Formula & Space group & Case & Method & Remark & Result \\
\hline
MnFeGe$_{2}$ & P6/mmm & - & PBE & - & net spin moment 0.73 μB per atom \\
MoTiB2 & I41md & - & PBE & - & density of states within about 0.2 eV of the Fermi energy 0.242 states/eV per atom \\
Hf$_{2}$Zr$_{3}$Pb & P$\bar{6}$m2 & on the lattice of Hf2Zr3Ga & PBE & - & calculated band-gap energy 0.00 eV \\
LaIr$_{3}$Si$_{2}$ & P6/mmm & - & PBE & - & cell volume per atom 17.1 Å³/atom \\
ordered Mg$_{0.5}$Zn$_{0.5}$O & Pmn2$_{1}$ & +1.6% biaxial strain in the (001) plane & PET-MAD-S 1.6 (machine-learned potential) & - & cell volume per atom 12.0 Å³/atom \\
hexagonal TaB$_{2}$ & - & - & PBE & without LO-TO splitting & ω$_{max}$(Γ) 802 cm⁻¹ \\
WFeCo$_{2}$P$_{2}$ & Pmc2$_{1}$ & -4.5% biaxial strain in the (001) plane, other dimensions held & PBE & - & calculated band-gap energy 0.00 eV \\
MoSeTe & P63mc & +1.6% biaxial strain in the (0001) plane & PBEsol0 & - & calculated band-gap energy 1.61 eV \\